DFT results

compound, symmetry, case, method, E_f [eV]
Ca2Cu3Ga4Zn, #115, "Ca_Ga[0] (site 2 of 3), 30-atom cell, μi = μi(pure element)", GGA-PBEsol, 1.3
Ge3Ru4Si3, #5, "Si_Ru[0] (site 3 of 5), 40-atom cell, μi = μi(pure element)", r²SCAN, 3.7